trigonal Pt3NiAl5 (#156) by MGGAC -> electronic density of states near the Fermi level (within about 0.4 eV) 0.501 states/eV per atom
monoclinic Ca4PtAu (#15) by vdW-DF3-opt2 -> electronic density of states near the Fermi level (within about 0.4 eV) 0.597 states/eV per atom
tetragonal NdNi2GeSb (#129) by PBEsol -> electronic density of states near the Fermi level (within about 0.4 eV) 1.599 states/eV per atom, spin polarisation near the Fermi level 64.68 %, highest spin moment of any atom 3.011 μB
trigonal Ba3AgSb2O9 (#164) by r2SCAN (remark: doubtful: a missing or small moment may come from starting with too little spin, or none) -> electronic density of states near the Fermi level (within about 0.4 eV) 0.207 states/eV per atom
rhombohedral Be6NiZn (#166), Ga_Be (next to 10 Be, 1 Ni and 3 Zn), 1 out of 24 by r2SCAN+rVV10 -> electronic density of states near the Fermi level (within about 0.4 eV) 0.175 states/eV per atom
hexagonal CaAu5 (#191), Pd_Au (8-fold site), 1 out of 30 by HSE06 (remark: doubtful) -> electronic density of states near the Fermi level (within about 0.4 eV) 0.283 states/eV per atom
Nb5W4Al (P4/mmm), neutral Al-on-W antisite (14-fold site), 40-atom cell by optB86b-vdW -> electronic density of states near the Fermi level (within about 0.4 eV) 0.680 states/eV per atom
rhombohedral V2Co3NiSi6 (#160), v_Co[0] (site 3 of 3), 36-atom host supercell by HISS -> electronic density of states near the Fermi level (within about 0.4 eV) 0.231 states/eV per atom
orthorhombic iridium monoboride (#63), Co_Ir, 1 out of 16 by PBEsol -> electronic density of states near the Fermi level (within about 0.4 eV) 0.148 states/eV per atom
CaCu6O8 (Fm-3m) by vdW-DF2 -> electronic density of states near the Fermi level (within about 0.4 eV) 0.518 states/eV per atom
LaYGaAl (F-43m) by PBEsol -> electronic density of states near the Fermi level (within about 0.4 eV) 0.510 states/eV per atom
TaWSSe3 (P-6m2), V substituting for Ta, 1 in 6 by LDA -> electronic density of states near the Fermi level (within about 0.4 eV) 0.391 states/eV per atom, spin polarisation near the Fermi level -2.20 %, total magnetization of the cell 1.282 μB, highest spin moment of any atom 0.809 μB
tetragonal Ga2Sn2Bi (#139), Ga_i[0], 25-atom host supercell by rSCAN -> electronic density of states near the Fermi level (within about 0.4 eV) 0.442 states/eV per atom
trigonal zirconium boride (#164), Mo_Zr, 1 out of 18 by SOGGA -> electronic density of states near the Fermi level (within about 0.4 eV) 0.152 states/eV per atom
hexagonal SrCaPd4In2 (#187) by r2SCAN -> electronic density of states near the Fermi level (within about 0.4 eV) 0.441 states/eV per atom
cubic V6RhPt (#200), Co_Rh, 1 out of 4 by HSE03 -> electronic density of states near the Fermi level (within about 0.4 eV) 0.815 states/eV per atom
B11 TiAu, Na_Ti, doped with 25% sodium by revTPSS -> electronic density of states near the Fermi level (within about 0.4 eV) 1.061 states/eV per atom
orthorhombic SrCu2Al3 (#63) by r2SCAN+SOC -> electronic density of states near the Fermi level (within about 0.4 eV) 0.216 states/eV per atom
orthorhombic WRh2Co (#40) by rMS-RPBEl -> electronic density of states near the Fermi level (within about 0.4 eV) 0.576 states/eV per atom, spin polarisation near the Fermi level -3.32 %, highest spin moment of any atom 1.136 μB
NpH3 (P-3m1), neutral H vacancy (site 1 of 3), 48-atom cell by PBEsol -> electronic density of states near the Fermi level (within about 0.4 eV) 1.099 states/eV per atom, total magnetization of the cell 0.000 μB, highest spin moment of any atom 2.796 μB
tetragonal YAlSi (#109), Ar_i[0], 30-atom host supercell by HISS -> electronic density of states near the Fermi level (within about 0.4 eV) 0.269 states/eV per atom
monoclinic Ca3Pt2Ga9 (#12), V_Ga[0] (5-fold site), 28-atom host supercell by HSE06 -> electronic density of states near the Fermi level (within about 0.4 eV) 0.281 states/eV per atom
tetragonal Li2InSbSe4 (#119) by LDA -> electronic density of states near the Fermi level (within about 0.4 eV) 0.164 states/eV per atom
rhombohedral Sc8SiAs3Te4 (#166), As_Sc[0] (next to 3 As and 3 Te), 32-atom host supercell by HSE06 -> electronic density of states near the Fermi level (within about 0.4 eV) 0.300 states/eV per atom
SrMg5In2 (Immm), Al substituting for In, 1 in 6 by optB86b-vdW -> electronic density of states near the Fermi level (within about 0.4 eV) 0.396 states/eV per atom
cubic NbNi5 (#216) by HSE06 -> electronic density of states near the Fermi level (within about 0.4 eV) 0.467 states/eV per atom, GH 106.6 GPa, VRH-averaged elastic modulus E 277.1 GPa, C11 359.4 GPa, C12 166.4 GPa, C44 113.9 GPa
monoclinic TaTi2SnS8 (#12), V_S[0] (site 2 of 4), 24-atom host supercell by HSE06+D3(BJ) -> electronic density of states near the Fermi level (within about 0.4 eV) 0.303 states/eV per atom
MgScAu2Si2 (Amm2), Ge substituting for Si, 1 in 8 by r2SCAN+SOC -> electronic density of states near the Fermi level (within about 0.4 eV) 0.295 states/eV per atom
tetragonal MgPd5Ga (#123), V_Pd[0] (11-fold site), 28-atom host supercell by PBEsol -> electronic density of states near the Fermi level (within about 0.4 eV) 0.650 states/eV per atom
rhombohedral La6RuIr2Rh (#146) by HSE06 -> electronic density of states near the Fermi level (within about 0.4 eV) 0.457 states/eV per atom
rhombohedral Nb6Mn7 (#166) by r2SCAN -> electronic density of states near the Fermi level (within about 0.4 eV) 1.243 states/eV per atom, GH 68.78 GPa, VRH-averaged elastic modulus E 188.3 GPa, C11 349.3 GPa, C12 211.5 GPa, C13 170.0 GPa
tetragonal CaNiRuGe2 (#119), Ni_Ge[0], 25-atom host supercell by r2SCAN+rVV10 -> electronic density of states near the Fermi level (within about 0.4 eV) 0.506 states/eV per atom